Task: estimate the r2SCAN+rVV10 result for BeCd3Se2Te2 in Pmm2.
Answer: formation energy -0.6 eV per atom

Q: What does hybrid DFT (HSE06) give for Sn3SrZn in No. 107 (remark: doubtful: it includes the strain energy of another functional's geometry)?
A: The formation energy is -0.3 eV per atom.

Task: estimate the DFT (LDA) result for TiAlSb in P4/nmm.
Answer: formation energy -0.3 eV per atom

Task: estimate the r2SCAN+D3(BJ)-ATM result for Ag2GeMgSe4 in No. 82.
Answer: formation energy -0.5 eV per atom

Q: What does MACE-MPA-0 (machine-learned potential) give for AsIn3P2 in No. 119?
A: The formation energy is -0.2 eV per atom.

Task: estimate the SG4 result for PbSn5S6 in C2/m.
Answer: formation energy -0.4 eV per atom

Task: estimate the rev-vdW-DF2 result for AuAlS2 in C2/c (remark: doubtful: it includes the strain energy of another functional's geometry).
Answer: formation energy -0.8 eV per atom

Q: What does MS2 give for Bi2LaPt in No. 129 (remark: doubtful: it includes the strain energy of another functional's geometry)?
A: The formation energy is -0.7 eV per atom.

Task: estimate the hybrid DFT (HSE06) result for Au2HgGeTe4 in I-42m.
Answer: formation energy -0.1 eV per atom

Q: What does hybrid DFT (HSE06) give for InSbSe3 in No. 161?
A: The formation energy is -0.4 eV per atom.

Task: estimate the TPSS result for Cd2MgO2S2Zn in No. 6 (remark: doubtful: it includes the strain energy of another functional's geometry).
Answer: formation energy -1.2 eV per atom

Task: estimate the optB88-vdW result for SnSi3Ge4 in R3m (remark: doubtful: it includes the strain energy of another functional's geometry).
Answer: formation energy 0.1 eV per atom